Computed values

compound	case	theory	remark	result
β-Si3N4(0001) with 6.0 × 10¹⁴ NH2/cm² and 6.0 × 10¹⁴ NH/cm²	etch step (*N)2SiF2 + CHF3(g) → (*N)SiF3 + *N(CHF2) (CHF3 breaking the Si-N back bond; once the site has reacted with 1 HF; the site also has a dative bond to *NH2), 1.50 nm² cell	rev-vdW-DF2//r²SCAN+rVV10	r2SCAN+rVV10 missed its lab check on barriers	activation barrier relative to the adsorbed reactants 2.93 eV; E(TS) − E(separated reactants) 2.49 eV; reverse barrier 2.28 eV
α-cristobalite SiO2(101) with a surface NH2 density of 4.9 nm⁻²	etch step (*O)3SiF + HCl(g) → (*O)2SiClF + *OH (HCl breaking the Si-O back bond), 1.63 nm² cell	r²SCAN+rVV10	this method missed its lab check on barriers; a proton is already shared or passed in the adsorbed state; the surface is metastable, as it has a lower form	activation barrier relative to the adsorbed reactants 1.75 eV
Si(110), with one H on each top Si atom	etch step (*Si)Si(OH)3 + H2O2(g) → *Si(OH) + Si(OH)4(g) (H2O2 breaking the last Si-Si back bond; once the site has reacted with 2 H2O), 1.25 nm² cell	HSE06-D3(BJ)//r²SCAN+rVV10 with a ωB97M-V cluster correction	r2SCAN+rVV10 missed its lab check on barriers; a lower path may exist	activation barrier relative to the adsorbed reactants 1.34 eV; E(TS) − E(separated reactants) 0.83 eV
cubic bixbyite In2O3(111) with a hydroxylated surface of 3.4 bridging OH/nm²	etch step *In + *OH + HF(g) + HF(g) → *In-F + HF(g) + H2O(g) (HF turning OH into H2O, with a second HF as the proton's relay), 1.78 nm² cell	r²SCAN+rVV10	not checked against measurements; a barrierless path may exist; a higher saddle may lie on the way; the saddle covers only a later part of the step; the saddle may be that of another motion	E_a from the start of the path 0.09 eV; E(TS) − E(separated reactants) -2.37 eV
Ge(111) with one H on each top Ge atom	etch step (*Ge)SiI3 + I(g) → *Ge• + SiI4(g) (I• breaking the last Si-Ge back bond, from the Si side), 1.25 nm² cell	rev-vdW-DF2//r²SCAN+rVV10	r2SCAN+rVV10 missed its lab check on barriers; a barrierless path may exist; semilocal DFT tends to lower or remove radicals' barriers	activation barrier relative to the adsorbed state 0.37 eV; overall barrier including desorption (largest rise from any state to a later one) 0.41 eV
hydroxylated α-Al2O3(0001), with 15.3 bridging OH per nm²	reaction O-H* + O-Co(C5H5)* → (O)2Co* + CpH (later ligand exchange; following O-H* + CoCp2 → O-Co(C5H5)* + CpH; the grafted Co is bonded to one O and two OH of the surface), 1.37 nm² cell	RPBE//r²SCAN+rVV10	r2SCAN+rVV10 missed its lab check on barriers; a spin crossing wasn't calculated; the reference surface isn't in its lowest form; the surface rearranged as it relaxed	activation energy (largest minimum-to-saddle rise) 1.60 eV
hydroxylated monoclinic HfO2(-111), with 2.3 terminal OH and 2.3 bridging OH per nm²	reaction O-H* + O-Zr(OH)3* → (O)2Zr(OH)2* + H2O (condensation; following O-H* + ZrCl4 → O-ZrCl3* + HCl and then O-ZrCl3* + H2O → O-ZrCl2(OH)* + HCl and then O-ZrCl2(OH)* + H2O → O-ZrCl(OH)2* + HCl and then O-ZrCl(OH)2* + H2O → O-Zr(OH)3* + HCl; the grafted Zr is bonded to two O and one OH of the surface), 1.31 nm² cell	r²SCAN+rVV10	not checked against measurements	forward activation energy 0.90 eV; E_a,rev (from adsorbed products) 0.09 eV; overall energy barrier including desorption (largest rise from any state to a later one) 2.10 eV
otherwise clean (110)-oriented GaAs surface	reaction SiH3* → SiH2* + H* (decomposition of an adsorbed fragment; the group's H moves to a surface Ga atom that is two bonds from its site, and its Si atom bonds to a surface As atom that is three or more bonds from its site) at two bonded surface atoms (Ga-SiH3 and As-H), 1.35 nm² cell	r²SCAN+rVV10	this method missed its lab check on barriers	forward activation energy 1.05 eV; reverse barrier 0.86 eV